Calculated properties

According to harmonic transition-state theory on r2SCAN+rVV10//rev-vdW-DF2, the reaction CH3F* → CH3* + F* on Al/Co-terminated CoAl(110) (remark: the same calculation in rev-vdW-DF2 missed its lab check on barriers; the energy of spin polarization is rev-vdW-DF2's; the slab's lower magnetic state isn't used) has a log10 of the forward rate constant in s⁻¹ (200 °C) of 3.4, a log10 of the forward rate constant in s⁻¹ (300 °C) of 5.2, a log10 of the forward rate constant in s⁻¹ (400 °C) of 6.4, a log10 of the backward rate constant in s⁻¹ (300 °C, per site at unit coverages) of -10.9 and a log10 of the reaction probability per collision from the gas (300 °C) of -7.2. At the harmonic transition-state theory on rev-vdW-DF2 level, the reaction MoO2I2* + Zn* → MoO2I* + ZnI* on Mo(110) (remark: this method missed its lab check on barriers; the barrier may be too low, as DFT didn't follow the whole path) shows a log10 of the forward rate constant in s⁻¹ (200 °C, per site at unit coverages) of 0.8, a log10 of the forward rate constant in s⁻¹ (300 °C, per site at unit coverages) of 2.9 and a log10 of the forward rate constant in s⁻¹ (400 °C, per site at unit coverages) of 4.4. At the harmonic transition-state theory on RPBE//rev-vdW-DF2 level, the dissociation of adsorbed RhCl2 into adsorbed RhCl and Cl on Si-precovered Rh(111) (15.9 Si atoms per nm²) (surface cell area 1.01 nm²) (remark: a bond is so stretched that an adsorbate may be little more than its pieces) shows a log10 of the forward rate constant in s⁻¹ (200 °C) of 9.5, a log10 of the forward rate constant in s⁻¹ (300 °C) of 10.1 and a log10 of the forward rate constant in s⁻¹ (400 °C) of 10.4. According to harmonic transition-state theory on optB88-vdW//rev-vdW-DF2, the reaction OH* → H* + O* on Si-terminated ZrSi2(021) (axes c < a < b) (remark: the same calculation in rev-vdW-DF2 missed its lab check on barriers) has a log10 of the forward rate constant in s⁻¹ (200 °C) of 3.6, a log10 of the forward rate constant in s⁻¹ (300 °C) of 5.2, a log10 of the forward rate constant in s⁻¹ (400 °C) of 6.4 and a log10 of the backward rate constant in s⁻¹ (300 °C, per site at unit coverages) of -1.4. According to harmonic transition-state theory on r2SCAN+rVV10//rev-vdW-DF2, SiH2I2_ad → SiHI2_ad + H_ad on RhSi(011) (MnP-type, Si-terminated, axes b < a < c) (remark: the same calculation in rev-vdW-DF2 missed its lab check on barriers; it probably has a faster way to split; the saddle is mainly another motion than the bond's breaking) has a log10 of the forward rate constant in s⁻¹ (200 °C) of 11.9, a log10 of the forward rate constant in s⁻¹ (300 °C) of 12.0, a log10 of the forward rate constant in s⁻¹ (400 °C) of 12.1, a log10 of the backward rate constant in s⁻¹ (300 °C, per site at unit coverages) of -1.2 and a log10 of the reaction probability per collision from the gas (300 °C) of 0.0. At the harmonic transition-state theory on RPBE//rev-vdW-DF2 level, the reaction Ru(PF3)* → Ru* + PF3* on Ru(0001) precovered with 5.9 CO per nm² (surface cell area 1.02 nm²) shows a log10 of the forward rate constant in s⁻¹ (200 °C) of 5.0, a log10 of the forward rate constant in s⁻¹ (300 °C) of 6.3, a log10 of the forward rate constant in s⁻¹ (400 °C) of 7.1 and a log10 of the backward rate constant in s⁻¹ (300 °C, per site at unit coverages) of 5.9. At the harmonic transition-state theory on rev-vdW-DF2 level, the reaction Al(CH3CH(CH3)O)(N(CH3)2)* → Al(N(CH3)2)* + CH3CH(CH3)O* on Al-terminated γ-TiAl(110) (remark: this method missed its lab check on barriers) shows a log10 of the forward rate constant in s⁻¹ (200 °C) of 4.7, a log10 of the forward rate constant in s⁻¹ (300 °C) of 6.3, a log10 of the forward rate constant in s⁻¹ (400 °C) of 7.4 and a log10 of the backward rate constant in s⁻¹ (300 °C, per site at unit coverages) of 10.6. According to harmonic transition-state theory on rev-vdW-DF2, the reaction Al(CH3)2ClF* → Al(CH3)2F* + Cl* on Al-terminated Al3Ti(110) (remark: this method missed its lab check on barriers) has a log10 of the forward rate constant in s⁻¹ (200 °C) of 7.4, a log10 of the forward rate constant in s⁻¹ (300 °C) of 8.3, a log10 of the forward rate constant in s⁻¹ (400 °C) of 8.9 and a log10 of the backward rate constant in s⁻¹ (300 °C, per site at unit coverages) of 9.6. According to harmonic transition-state theory on r2SCAN+rVV10//rev-vdW-DF2, the reaction Mo(N(CH3)2)4* → Mo(N(CH3)2)3* + N(CH3)2* on Mo/N-terminated β-Mo2N(001) (remark: the same calculation in rev-vdW-DF2 missed its lab check on barriers; may include the slab's own magnetism) has a log10 of the forward rate constant in s⁻¹ (200 °C) of 12.0, a log10 of the forward rate constant in s⁻¹ (300 °C) of 12.2 and a log10 of the forward rate constant in s⁻¹ (400 °C) of 12.3. According to harmonic transition-state theory on rev-vdW-DF2, MoOCl4* + SiI3* → MoOCl3* + SiClI3* on Mo3Si(110) (Si termination) (remark: this method missed its lab check on barriers) has a log10 of the forward rate constant in s⁻¹ (200 °C, per site at unit coverages) of 1.6, a log10 of the forward rate constant in s⁻¹ (300 °C, per site at unit coverages) of 3.6, a log10 of the forward rate constant in s⁻¹ (400 °C, per site at unit coverages) of 5.0 and a log10 of the backward rate constant in s⁻¹ (300 °C, per site at unit coverages) of 1.7. According to harmonic transition-state theory on RPBE//rev-vdW-DF2, the reaction Ta((CH3)3CN)(N(CH3)2)3(NH)* + H* → Ta((CH3)3CN)(N(CH3)2)2(NH)* + HN(CH3)2* on N-terminated ε-TaN(10-11) (remark: a much lower path may exist) has a log10 of the forward rate constant in s⁻¹ (200 °C, per site at unit coverages) of -13.0, a log10 of the forward rate constant in s⁻¹ (300 °C, per site at unit coverages) of -8.4, a log10 of the forward rate constant in s⁻¹ (400 °C, per site at unit coverages) of -5.1 and a log10 of the backward rate constant in s⁻¹ (300 °C, per site at unit coverages) of -18.0. At the harmonic transition-state theory on r2SCAN+rVV10//rev-vdW-DF2 level, the reaction Ni(CO)4* → Ni(CO)3* + CO* on Al/Ni-terminated NiAl(110) precovered with 3.2 CH3 per nm² (0.94 nm² cell) (remark: the same calculation in rev-vdW-DF2 missed its lab check on clean surfaces' barriers; it may split as it lands; may be too fast, as any rise to the separated fragments isn't counted) shows a log10 of the forward rate constant in s⁻¹ (200 °C) of 11.2, a log10 of the forward rate constant in s⁻¹ (300 °C) of 11.4 and a log10 of the forward rate constant in s⁻¹ (400 °C) of 11.6. According to harmonic transition-state theory on RPBE//rev-vdW-DF2, the reaction HI* → H* + I* on Co/Si-terminated CoSi(100) (remark: the saddle is mainly another motion than the bond's breaking) has a log10 of the forward rate constant in s⁻¹ (200 °C) of 11.2, a log10 of the forward rate constant in s⁻¹ (300 °C) of 11.4, a log10 of the forward rate constant in s⁻¹ (400 °C) of 11.5, a log10 of the backward rate constant in s⁻¹ (300 °C, per site at unit coverages) of 3.1 and a log10 of the reaction probability per collision from the gas (300 °C) of -1.6. According to harmonic transition-state theory on rev-vdW-DF2, the elementary step AlH3Cl* → AlH3* + Cl* at the Al/Sc-terminated (111) surface of Al3Sc (remark: this method missed its lab check on barriers) has a log10 of the forward rate constant in s⁻¹ (200 °C) of 9.5, a log10 of the forward rate constant in s⁻¹ (300 °C) of 10.0, a log10 of the forward rate constant in s⁻¹ (400 °C) of 10.3 and a log10 of the backward rate constant in s⁻¹ (300 °C, per site at unit coverages) of 6.3. At the harmonic transition-state theory on rev-vdW-DF2 level, the reaction NiCl* → Ni* + Cl* on the Ni/Si-terminated NiSi(111) surface (remark: this method missed its lab check on barriers; the saddle has no imaginary mode on a rigid slab; the surface itself rearranges; the barrier may be too low, as DFT didn't follow the whole path) shows a log10 of the forward rate constant in s⁻¹ (200 °C) of 5.0, a log10 of the forward rate constant in s⁻¹ (300 °C) of 6.3, a log10 of the forward rate constant in s⁻¹ (400 °C) of 7.2 and a log10 of the backward rate constant in s⁻¹ (300 °C, per site at unit coverages) of 4.9. At the harmonic transition-state theory on r2SCAN+rVV10//rev-vdW-DF2 level, the reaction SiHCH3* → CH3* + SiH* on Ru/Si-terminated CsCl-type RuSi(110) (remark: the same calculation in rev-vdW-DF2 missed its lab check on barriers) shows a log10 of the forward rate constant in s⁻¹ (200 °C) of -0.9, a log10 of the forward rate constant in s⁻¹ (300 °C) of 1.4, a log10 of the forward rate constant in s⁻¹ (400 °C) of 3.1 and a log10 of the backward rate constant in s⁻¹ (300 °C, per site at unit coverages) of 9.5. At the harmonic transition-state theory on rev-vdW-DF2 level, the reaction NiO(EtCp)* → Ni(EtCp)* + O* on Ni(111) (remark: this method missed its lab check on barriers) shows a log10 of the forward rate constant in s⁻¹ (200 °C) of 10.9, a log10 of the forward rate constant in s⁻¹ (300 °C) of 11.2, a log10 of the forward rate constant in s⁻¹ (400 °C) of 11.4 and a log10 of the backward rate constant in s⁻¹ (300 °C, per site at unit coverages) of 9.6. According to harmonic transition-state theory on r2SCAN+rVV10//rev-vdW-DF2, Al(CH3)3* + RuCl4* → Al(CH3)3Cl* + RuCl3* on RuAl(100) (Al termination) (remark: the same calculation in rev-vdW-DF2 missed its lab check on barriers; close to its periodic image, so may depend on the cell's size; further bonds break past the saddle) has a log10 of the forward rate constant in s⁻¹ (200 °C, per site at unit coverages) of 6.4, a log10 of the forward rate constant in s⁻¹ (300 °C, per site at unit coverages) of 7.3 and a log10 of the forward rate constant in s⁻¹ (400 °C, per site at unit coverages) of 8.0. According to harmonic transition-state theory on RPBE//rev-vdW-DF2, the reaction Ir(acac)* + O* → Ir(CH3C(O)CC(CH3)O)* + OH* on Ir(111) (acac: acetylacetonate) has a log10 of the forward rate constant in s⁻¹ (200 °C, per site at unit coverages) of 3.9, a log10 of the forward rate constant in s⁻¹ (300 °C, per site at unit coverages) of 5.7, a log10 of the forward rate constant in s⁻¹ (400 °C, per site at unit coverages) of 6.9 and a log10 of the backward rate constant in s⁻¹ (300 °C, per site at unit coverages) of 8.1. At the harmonic transition-state theory on r2SCAN+rVV10//rev-vdW-DF2 level, the reaction Al(CH3)2Cl2* + RhCl2* → Al(CH3)Cl2* + Rh(CH3)Cl2* on Al/Rh-terminated RhAl(110) (remark: the same calculation in rev-vdW-DF2 missed its lab check on barriers; a lower path, on which other bonds change too, may exist) shows a log10 of the forward rate constant in s⁻¹ (200 °C, per site at unit coverages) of 0.0, a log10 of the forward rate constant in s⁻¹ (300 °C, per site at unit coverages) of 2.1, a log10 of the forward rate constant in s⁻¹ (400 °C, per site at unit coverages) of 3.6 and a log10 of the backward rate constant in s⁻¹ (300 °C, per site at unit coverages) of 0.1. According to harmonic transition-state theory on RPBE//rev-vdW-DF2, the reaction CHCHCHCCH* → CHCHCHC* + CH* on Si-terminated CoSi2(111) (remark: the surface itself rearranges) has a log10 of the forward rate constant in s⁻¹ (200 °C) of -9.3, a log10 of the forward rate constant in s⁻¹ (300 °C) of -5.4, a log10 of the forward rate constant in s⁻¹ (400 °C) of -2.6 and a log10 of the backward rate constant in s⁻¹ (300 °C, per site at unit coverages) of 7.6. At the harmonic transition-state theory on rev-vdW-DF2 level, the reaction Ir(Me-amd)* → Ir(CH3NC(CH3)NCH2)* + H* on Al/Ir-terminated IrAl(110) (Me-amd: N,N'-dimethylacetamidinate) (remark: this method missed its lab check on barriers) shows a log10 of the forward rate constant in s⁻¹ (200 °C) of 8.2, a log10 of the forward rate constant in s⁻¹ (300 °C) of 8.8, a log10 of the forward rate constant in s⁻¹ (400 °C) of 9.3 and a log10 of the backward rate constant in s⁻¹ (300 °C, per site at unit coverages) of 6.8. At the harmonic transition-state theory on rev-vdW-DF2 level, the reaction CH2NH2* → CH2* + NH2* on Mo/Si-terminated tetragonal MoSi2(110) (remark: this method missed its lab check on barriers) shows a log10 of the forward rate constant in s⁻¹ (200 °C) of 1.9, a log10 of the forward rate constant in s⁻¹ (300 °C) of 4.0, a log10 of the forward rate constant in s⁻¹ (400 °C) of 5.4 and a log10 of the backward rate constant in s⁻¹ (300 °C, per site at unit coverages) of -3.0. At the harmonic transition-state theory on optB88-vdW//rev-vdW-DF2 level, the reaction Hf(NH)Br2* → HfBr2* + NH* on Hf/N-terminated HfN(100) (remark: the same calculation in rev-vdW-DF2 missed its lab check on barriers; the program warned about an electronic state) shows a log10 of the forward rate constant in s⁻¹ (200 °C) of -8.4, a log10 of the forward rate constant in s⁻¹ (300 °C) of -4.6, a log10 of the forward rate constant in s⁻¹ (400 °C) of -2.0 and a log10 of the backward rate constant in s⁻¹ (300 °C, per site at unit coverages) of 7.6.